1. Ca2Ag4ZnGa3 (#21), substitutional germanium impurity at the gallium site (Ge_{Ga}) (4-fold site), sublattice concentration 1/9: GGA-PBEsol ΔE_sub 0.15 eV
2. Sc4Ru3Si (#123), neutral oxygen at an interstitial site (O_{i}), 32-atom supercell, referenced to the pure elements: DFT-LDA (remark: doubtful: it includes the strain energy of another functional's geometry) formation energy E_f -4.43 eV
3. RbCrSe2 (#164): HSEsol net magnetic moment μ 0.75 μ_B/atom
4. Cd3Zn4S4Se3 (#160), neutral zinc-on-cadmium antisite defect (Zn_{Cd}) (site 2 of 3), 42-atom host supercell: HSE theoretical largest spacing between adjacent energy levels near the Fermi level 1.932 eV, theoretical HOMO-LUMO energy gap ΔE_HL 1.932 eV
5. La4AgAuSi4 (#8): WC mean density of states in a window of roughly ±0.4 eV centred on E_F 0.687 states/eV per atom, excess enthalpy over a mechanical mixture of C2/m La2AgSi2 and C2/m La2AuSi2 1.065 meV per atom
6. Sm2OS2 (P21/c): GGA-PBEsol minimum nearest-neighbour distance 2.261 Å
7. NbV3O10 (#6): r2SCAN+rVV10 (remark: doubtful) CBM effective mass 1.91 m₀
8. In4BiTe3 (#139): GGA-PBEsol mean density of states in a window of roughly ±0.4 eV centred on E_F 0.359 states/eV per atom
9. CaY2HfP4 (#10): TM mean density of states in a window of roughly ±0.4 eV centred on E_F 0.159 states/eV per atom
10. ZnAl3 (#12), (010) slab, 4.2 Å slab: DFT-LDA (remark: doubtful: it includes the strain energy of another functional's geometry) surface energy γ 1.14 J m-2
11. L12 CrPt3 (#221), substitutional palladium impurity at the platinum site (Pd_{Pt}), sublattice concentration 1/24: r²SCAN a-axis lattice constant 3.893 Å, ⟨d⟩ from the doped site to its 12 NNs 2.753 Å, relative variation of the volume per atom -0.049 %
12. FrScSe2 (#194): HSE formation energy from the elements -1.73 eV/atom
13. Rb2TaCl6 (#225), (111) slab, 11.5 Å slab: r²SCAN avg. NN distance r_NN 2.645 Å, slab thickness d between the centres of the outermost atoms 8.618 Å, minimum nearest-neighbour distance 2.401 Å
14. BaLa3 (#166): PET-OMAD-S (machine-learned potential) lowest Γ-point phonon frequency excluding acoustic modes (imaginary reported as negative) -47.25 1/cm
15. Si2S (#11): r2SCAN+rVV10 average volume per atom 21.1 Å³/atom
16. Ga4AsP2Bi (#111): GFN1-xTB (tight binding) incompressibility 54 GPa